Simulation summary

DFT-r2SCAN predicts that an O atom (bonded to 2 In, 1 Ga and 1 Zn; 3.04 Å from the defect) at an O vacancy holding two H (charge 0; as two H on metals; the missing O was bonded to 2 Ga and 1 Zn; nearest metals Ga at 1.7 Å, Ga at 1.9 Å, Zn at 2.0 Å, Zn at 3.8 Å and In at 3.9 Å) in amorphous-phase InGaZnO4 (remark: such values missed their lab check; a learned potential made the glass) has a quadrupole coupling C_Q of ¹⁷O of 2.78 MHz and a field-gradient asymmetry η of 0.69.